First-principles data

With CCSD(T)//ωB97X-D3(BJ), we obtain for the gas-phase ion-pair formation e⁻ + Si(NiPr2) → Si⁻ + NiPr2⁺ (rearranged) + e⁻ (remark: not checked against measurements) a thermochemical onset at 0 K of 7.16 eV.

Calculations on an O atom (bonded to 2 Ga and 1 Zn; 2.45 Å from the defect) at an O vacancy holding one H (charge +1; as H on metal; the missing O was bonded to 2 Ga and 1 Zn; nearest metals Ga at 1.7 Å, Zn at 2.0 Å, Ga at 2.5 Å, Ga at 2.8 Å and Ga at 3.2 Å) in amorphous Ga-Zn mixed oxide with a molar Ga-to-Zn ratio of 5:1 with r2SCAN meta-GGA (remark: such values missed their lab check; a learned potential made the glass) yield a ¹⁷O quadrupole coupling C_Q (eQV_zz/h) of 6.51 MHz and an asymmetry parameter of the nuclear quadrupole interaction of 0.20.